{"compound": "P42/mnm ZnF2(101) on P21 Te2O5(10-1), fit 4", "method": "r2SCAN+rVV10", "work per unit area to separate the interface into two free surfaces [J/m²]": 1.20, "shortest interfacial contact distance [Å]": 1.97, "interface dipole (ID) [eV]": -0.119}
{"compound": "cubic NaBr(110)/orthorhombic GeS(001) junction", "method": "r2SCAN+rVV10", "work per unit area to separate the interface into two free surfaces [J/m²]": 0.216, "shortest interfacial contact distance [Å]": 2.91, "interface dipole (ID) [eV]": -0.451}
{"compound": "ferroelectric orthorhombic HfO2(100)/cubic BaS(100) junction", "method": "r2SCAN+rVV10", "work per unit area to separate the interface into two free surfaces [J/m²]": 0.714, "shortest interfacial contact distance [Å]": 2.59, "interface dipole (ID) [eV]": 1.82}
{"compound": "tetragonal SnO2(110)/tetragonal BaS3(100) junction, lattice match 2", "method": "r2SCAN+rVV10", "work per unit area to separate the interface into two free surfaces [J/m²]": 1.45, "shortest interfacial contact distance [Å]": 2.51, "interface dipole (ID) [eV]": 1.20}
{"compound": "monoclinic BiVO4(010)/monoclinic LuNbO4(010) junction", "method": "r2SCAN+rVV10", "work per unit area to separate the interface into two free surfaces [J/m²]": 1.70, "shortest interfacial contact distance [Å]": 2.30, "interface dipole (ID) [eV]": 0.291}
{"compound": "R-3m Y2C(0001) on P63/mmc V2AlC(0001)", "method": "r2SCAN+rVV10", "work per unit area to separate the interface into two free surfaces [J/m²]": 3.06, "shortest interfacial contact distance [Å]": 2.97, "work function difference (Y2C minus V2AlC) [eV]": -0.908}
{"compound": "hexagonal BN(0001)/cubic GeTe(100) junction", "method": "r2SCAN+rVV10", "work per unit area to separate the interface into two free surfaces [J/m²]": 0.344, "shortest interfacial contact distance [Å]": 3.60, "interface dipole (ID) [eV]": -0.291}
{"compound": "cubic NaBr(110)/antifluorite Na2Te(110) junction", "method": "r2SCAN+rVV10", "work per unit area to separate the interface into two free surfaces [J/m²]": 0.304, "shortest interfacial contact distance [Å]": 2.95, "interface dipole (ID) [eV]": 0.110}
{"compound": "face-centered cubic Pt(111)/hexagonal Co(0001) junction", "method": "r2SCAN+rVV10", "work per unit area to separate the interface into two free surfaces [J/m²]": 4.57, "shortest interfacial contact distance [Å]": 2.41, "work function difference (Pt minus Co) [eV]": 0.691}
{"compound": "orthorhombic Bi2MoO6(100)/tetragonal BaTiO3(110) junction", "method": "r2SCAN+rVV10", "work per unit area to separate the interface into two free surfaces [J/m²]": 1.90, "shortest interfacial contact distance [Å]": 1.82, "interface dipole (ID) [eV]": 0.589}
{"compound": "tetragonal SnF4(001)/cubic CsPbBr3(100) junction", "method": "r2SCAN+rVV10", "work per unit area to separate the interface into two free surfaces [J/m²]": 0.249, "shortest interfacial contact distance [Å]": 3.27, "interface dipole (ID) [eV]": 1.99}
{"compound": "cubic HfC(100)/orthorhombic Cu2SnTe3(010) junction", "method": "r2SCAN+rVV10", "work per unit area to separate the interface into two free surfaces [J/m²]": 1.00, "shortest interfacial contact distance [Å]": 1.91, "work function difference (HfC minus Cu2SnTe3) [eV]": -0.371}
{"compound": "F-43m BeSe(110) on Cmc21 Si2N2O(110)", "method": "r2SCAN+rVV10", "work per unit area to separate the interface into two free surfaces [J/m²]": 0.939, "shortest interfacial contact distance [Å]": 1.61, "interface dipole (ID) [eV]": -0.0192}
{"compound": "P4/mbm Mo3B2(100) on Imma MgB7(010)", "method": "r2SCAN+rVV10", "remark": "this method failed a lab check: work of separation", "work per unit area to separate the interface into two free surfaces [J/m²]": 3.45}
{"compound": "F-43m SiGe(110) on Pnma Sr2Sn(100)", "method": "r2SCAN+rVV10", "work per unit area to separate the interface into two free surfaces [J/m²]": 1.43, "shortest interfacial contact distance [Å]": 2.62, "interface dipole (ID) [eV]": 2.86}
{"compound": "D8m W5Si3(110)/orthorhombic Pt3Ge2(100) junction", "method": "r2SCAN+rVV10", "work per unit area to separate the interface into two free surfaces [J/m²]": 4.30, "shortest interfacial contact distance [Å]": 2.33, "work function difference (W5Si3 minus Pt3Ge2) [eV]": -0.393}
{"compound": "Cmcm CaSO4(010) on P21/m Zn3Mo2O9(10-2)", "method": "r2SCAN+rVV10", "work per unit area to separate the interface into two free surfaces [J/m²]": 0.470, "shortest interfacial contact distance [Å]": 1.96, "interface dipole (ID) [eV]": 0.00959}
{"compound": "tetragonal MgF2(110)/monoclinic Sc2Si2O7(010) junction", "method": "r2SCAN+rVV10", "work per unit area to separate the interface into two free surfaces [J/m²]": 0.964, "shortest interfacial contact distance [Å]": 2.01, "interface dipole (ID) [eV]": 1.28}
{"compound": "Fm-3m LiF(100) on P-4m2 InGaAs2(001) [zincblende (100)], fit 3", "method": "r2SCAN+rVV10", "work per unit area to separate the interface into two free surfaces [J/m²]": 0.338, "shortest interfacial contact distance [Å]": 2.23, "interface dipole (ID) [eV]": -1.35}
{"compound": "hexagonal PrBr3(10-11)/orthorhombic CsPbBr3(010) junction", "method": "r2SCAN+rVV10", "work per unit area to separate the interface into two free surfaces [J/m²]": 0.313, "shortest interfacial contact distance [Å]": 2.94, "interface dipole (ID) [eV]": 0.381}
{"compound": "hexagonal LaCu2(10-10)/fcc Cu(111) junction, lattice match 2", "method": "r2SCAN+rVV10", "work per unit area to separate the interface into two free surfaces [J/m²]": 2.93, "shortest interfacial contact distance [Å]": 2.34, "work function difference (LaCu2 minus Cu) [eV]": -1.17}
{"compound": "zinc-blende BN(110)/monoclinic Nb2O5(100) junction", "method": "r2SCAN+rVV10", "work per unit area to separate the interface into two free surfaces [J/m²]": 1.10, "shortest interfacial contact distance [Å]": 1.47, "interface dipole (ID) [eV]": 0.934}
{"compound": "scheelite-type CaZnF4(001)/orthorhombic CaTiO3(010) junction", "method": "r2SCAN+rVV10", "work per unit area to separate the interface into two free surfaces [J/m²]": 1.54, "shortest interfacial contact distance [Å]": 1.99, "interface dipole (ID) [eV]": 2.05}
{"compound": "cubic BaO(100)/tetragonal Sr3Ti2O7(001) junction", "method": "r2SCAN+rVV10", "work per unit area to separate the interface into two free surfaces [J/m²]": 1.38, "shortest interfacial contact distance [Å]": 2.58, "interface dipole (ID) [eV]": -0.372}
{"compound": "trigonal BeF2(10-11)/tetragonal LaOF(100) junction", "method": "r2SCAN+rVV10", "work per unit area to separate the interface into two free surfaces [J/m²]": 0.892, "shortest interfacial contact distance [Å]": 1.52, "interface dipole (ID) [eV]": 1.64}
{"compound": "Ni(111)/ZrO2-terminated BaZrO3(001) (cubic perovskite structure)", "method": "r2SCAN+rVV10", "remark": "this method failed a lab check: a work of adhesion's change between two substrates", "reversible work per unit area to separate the interface into two free surfaces [J/m²]": 1.56, "work of adhesion (lesser of the work of separation and twice the metal surface energy) [J/m²]": 1.56, "Young contact angle θ_Y [°]": 112}
{"compound": "α-CaF2(110)/cubic AgCl(100) junction, lattice match 4", "method": "r2SCAN+rVV10", "work per unit area to separate the interface into two free surfaces [J/m²]": 0.432, "shortest interfacial contact distance [Å]": 2.59, "interface dipole (ID) [eV]": -0.758}
{"compound": "cubic CdS(110)/orthorhombic MgB7(010) junction", "method": "r2SCAN+rVV10", "work per unit area to separate the interface into two free surfaces [J/m²]": 2.26, "shortest interfacial contact distance [Å]": 1.98, "interface dipole (ID) [eV]": 0.662}
{"compound": "NaCl-type KI(100)/orthorhombic Sr2Si(100) junction", "method": "r2SCAN+rVV10", "work per unit area to separate the interface into two free surfaces [J/m²]": 0.483, "shortest interfacial contact distance [Å]": 3.21, "interface dipole (ID) [eV]": 0.253}
{"compound": "I4/mmm TiAl3(001) on I4/mcm Cr5B3(001)", "method": "r2SCAN+rVV10", "work per unit area to separate the interface into two free surfaces [J/m²]": 5.43, "shortest interfacial contact distance [Å]": 2.37, "work function difference (TiAl3 minus Cr5B3) [eV]": -1.11}
{"compound": "P63/mcm Hf5Si3(10-10) on R-3 ZnSnF6(01-12)", "method": "r2SCAN+rVV10", "remark": "this method failed a lab check: work of separation", "work per unit area to separate the interface into two free surfaces [J/m²]": 3.78}
{"compound": "R-3c Al2O3(0001) on R-3 NaBiO3(0001)", "method": "r2SCAN+rVV10", "work per unit area to separate the interface into two free surfaces [J/m²]": 1.21, "shortest interfacial contact distance [Å]": 1.91, "interface dipole (ID) [eV]": 2.34}